Relaxed structures from a DFT study of the gas-phase ligand exchange NiCl2 + SiH3N(CH3)2 → Ni(N(CH3)2)Cl + SiH3Cl

They can include metastable forms and fragments. Learned potentials proposed many of the starting structures.

The reactants' complex (2 C, 2 Cl, 9 H, 1 N, 1 Ni and 1 Si atoms, triplet), relaxed in ωB97X-D3(BJ):
16
pbc="F F F"
Ni -0.141 -0.765 1.912
Cl 0.136 0.931 3.194
Cl -0.416 -2.857 1.548
C 1.347 0.667 -0.071
H 1.476 1.416 0.723
H 2.119 -0.107 0.046
H 1.473 1.151 -1.055
N 0.004 0.052 0.044
C -1.047 1.089 -0.08
H -0.988 1.59 -1.061
H -2.039 0.623 0.021
H -0.925 1.834 0.718
Si -0.213 -1.204 -1.217
H 0.891 -2.176 -1.124
H -0.111 -0.465 -2.508
H -1.565 -1.779 -1.091
